DFT results

alpha-quartz SiO2 (P3221), Ge on Si's site next to interstitial O, charge +2, spin 1, about C1 symmetry, nucleus: O with 1 Si at 1.64 Å and 1 Ge at 1.72 Å, 2.61 Å from the atom with the most spin; HSE06; smallest-magnitude principal value of the ¹⁷O hyperfine tensor: -1.13 MHz; ¹⁷O principal hyperfine coupling constant (middle by magnitude): -1.19 MHz; largest-magnitude principal value of the ¹⁷O hyperfine tensor: -6.48 MHz; A_iso^core(¹⁷O): 1.15 MHz
ZrSiO4 (I41/amd), interstitial H; G0W0 from r2SCAN + r2SCAN relaxation energies (remark: a lower state may be missing; the host's gap may be too narrow; not converged with the cell's size; not checked against measurements); ε(-/+) − E_v: 5.09 eV
Lu,Ta-codoped polar orthorhombic Hf0.5Zr0.5O2 (Pca2₁) with 3.12% Lu and 3.12% Ta on the cation sites, σ = 0, Hf15Zr15LuTaO64 SQS (one configuration), monodomain, direction 1 = longest axis, direction 3 = +P defined from the fluorite structure; HSE06 (remark: not checked against measurements); 33 component of the piezoelectric stress tensor e: -1.36 C m⁻²; 31 component of the piezoelectric stress tensor e: -2.05 C m⁻²; 32 component of the piezoelectric stress tensor e: -1.59 C m⁻²; 15 component of the piezoelectric stress tensor e: -0.33 C m⁻²; 24 component of the piezoelectric stress tensor e: 0.59 C m⁻²
H atom transfer from adsorbed CHC to the Si-terminated C54-TiSi2(111) surface, leaving C2*; harmonic transition-state theory on r2SCAN+rVV10//rev-vdW-DF2 (remark: the same calculation in rev-vdW-DF2 missed its lab check on barriers; the surface itself rearranges); log10(k_1/s⁻¹), forward step, T = 200 °C: 0.8; log10(k_1/s⁻¹), forward step, T = 300 °C: 3.0; log10(k_1/s⁻¹), forward step, T = 400 °C: 4.6; log10 of the reverse reaction rate per site in s⁻¹ at unit coverages and 300 °C: 5.8